Computed values

At the strained cells' levels (r2SCAN, without spin-orbit coupling) level, Y3GaTe6 (Cmc2_1) (temperature: 900, bands: hse06, carriers: holes, doping: 19) shows a hole deformation potential of 2.6 eV.

According to strained cells' levels (r2SCAN, without spin-orbit coupling), Sn3S4 (C2/m) has a hole deformation potential of 2.4 eV.

At the strained cells' levels (r2SCAN, without spin-orbit coupling) level, HgBe2Te3 (Fdd2) (temperature: 900, bands: hse06, carriers: holes, doping: 19) shows a hole deformation potential of 2.0 eV.

At the strained cells' levels (r2SCAN, without spin-orbit coupling) level, La3InPo6 (Cmc2_1) (temperature: 900, bands: hse06, carriers: holes, doping: 19) shows a hole deformation potential of 2.2 eV.

At the strained cells' levels (r2SCAN, without spin-orbit coupling) level, Te2Se (P2_12_12) (temperature: 300, bands: hse06, carriers: holes, doping: 19) shows a hole deformation potential of 1.6 eV.

At the strained cells' levels (r2SCAN, without spin-orbit coupling) level, CuAu3Ga2Al2Te8 (P-4) (temperature: 900, bands: hse06, carriers: holes, doping: 19) shows a hole deformation potential of 2.0 eV.

According to strained cells' levels (r2SCAN, without spin-orbit coupling), BiGeTe3 (P-31m) (temperature: 900, bands: hse06, carriers: holes, doping: 19) has a hole deformation potential of 4.1 eV.

According to strained cells' levels (r2SCAN, without spin-orbit coupling), Ba2Cu2O5 (Pna2_1) has a hole deformation potential of 0.6 eV.

At the strained cells' levels (r2SCAN, without spin-orbit coupling) level, Y3Au3BiSb3 (R3c) (temperature: 300, bands: hse06, carriers: holes, doping: 19) shows a hole deformation potential of 1.4 eV.

At the strained cells' levels (r2SCAN, without spin-orbit coupling) level, LiBaH3 (Pm-3m) (temperature: 900, bands: hse06, carriers: holes, doping: 19) shows a hole deformation potential of 2.1 eV.

At the strained cells' levels (r2SCAN, without spin-orbit coupling) level, BaCdPbP2 (R-3m) (temperature: 600, bands: hse06, carriers: holes, doping: 19) shows a hole deformation potential of 0.5 eV.

At the strained cells' levels (r2SCAN, without spin-orbit coupling) level, α-RuP4 (P21/c) (temperature: 600, bands: hse06, carriers: holes, doping: 19) shows a hole deformation potential of 1.7 eV.